gas-phase dissociative ionization e⁻ + BMe2(NCO) → BMe(NCO) + CH3⁺ + 2 e⁻ by CCSD(T)//ωB97X-D3(BJ) (remark: not checked against measurements) → minimum energy thermochemically required for the reaction at 0 K 14.18 eV
non-crystalline HfF₄, reaction Hf* + 4 F* + CO(g) → Hf vacancy + HfF4(CO)(g) at a top Hf atom (originally bonded to 6 F), simulation cell with a 1.39 nm² cross-section parallel to the surface by ωB97M-V//r2SCAN+rVV10 (remark: not checked against measurements; one site of one small amorphous model) → ΔE_overall per atom removed 2.74 eV
amorphous HfO2 with 6.7 OH per nm², reaction O-H* + Hf(NMe2)4 → O-Hf(NMe2)3* + HNMe2 (Hf(NMe2)4 = tetrakis(dimethylamido)hafnium), 1.19 nm² cell by ωB97M-V//r2SCAN+rVV10 (remark: r2SCAN+rVV10 missed its lab check on barriers; a lower path may exist; one patch of a glass that a learned potential made) → E_TS relative to the separated reactants -2.13 eV
low-density a-InGaZnO₄ model with ρ = 5.24 g·cm⁻³, In atom (bonded to 5 O at 2.08 to 2.17 Å), defect-free quenched configuration #1 by LAK on r2SCAN geometries (remark: such values missed their lab check, which had only other elements; a learned potential made the glass) → indium-115 quadrupolar coupling C_Q -206 MHz
oxygen atom transfer between RhCl(CO)₂ and N₂O to give RhOCl(CO)₂ and N₂ in the gas phase by CCSD(T)//ωB97X-D3(BJ) (remark: the same calculation in ωB97M-V missed its lab check on transition metals' reaction enthalpies; a large T1 diagnostic) → ΔH_rxn at 298 K -69.3 kJ mol⁻¹
gas-phase dissociative electron attachment e⁻ + Ta(NtBu)(NEt2)3 → Ta(NtBu)(NEt2)2⁻ + NEt2 by r2SCAN-D4//ωB97X-D3(BJ) (remark: not checked against measurements) → minimum energy thermochemically required for the reaction at 0 K 3.31 eV
gas-phase reaction GeMe2(OH)2 → GeMe(OH)2 + Me by PBE0-D3(BJ) → bond-breaking enthalpy at 298 K 326.2 kJ mol⁻¹, ΔrS(298 K, 1 bar) 168 J/(mol K)
bare Ru(0001) versus amorphous SiO2 with 4.1 OH per nm², initial uptake of RuO4 after the inhibitor butyl(dimethylamino)dimethylsilane (100 Pa; a full layer wherever it stays), precursor at 10 Pa by transition-state theory on rev-vdW-DF2//r2SCAN+rVV10 (no better than guessing on published processes) (remark: this method missed its lab check on sticking probabilities; first steps on ideal surfaces, not a film's selectivity; one patch of a glass that a learned potential made; the limits are for a further step that takes 1 s or no time; the slab has a lower form; this approach missed its lab check on selectivity; uptake on Ru(0001) may be too high; uptake on SiO2 may be too high) → lower bound on the base-10 logarithm of the uptake rate on Ru(0001) relative to SiO₂ at 350 °C 6.7, maximum log10 ratio of uptake rates, Ru(0001) over SiO₂, at 350 °C (upper bound) 9.7